{"compound": "rutile titanium dioxide", "system": "titanium vacancy defect, charge -1, spin 1/2, about C1 symmetry, nucleus: Ti with 6 O at 1.77 to 2.14 Å, 2.88 Å from the atom with the most spin", "method": "HSE06", "remark": "this charge is never the stable one; the state is in doubt", "⁴⁷Ti principal hyperfine coupling constant (smallest in magnitude) [MHz]": 1.46, "⁴⁷Ti principal hyperfine coupling constant (intermediate in magnitude) [MHz]": 1.93, "principal value of A(⁴⁷Ti) with the largest magnitude [MHz]": 2.00, "core spin-polarisation contribution to the ⁴⁷Ti Fermi contact term [MHz]": -0.12}